compound; space group; system; theory; atomic volume [Å3/atom]
AlBN2; R3m; at 10 gigapascals; PBEsol; 7.9
Mn6CrVNb4; I4/mmm; -; PBEsol; 13.0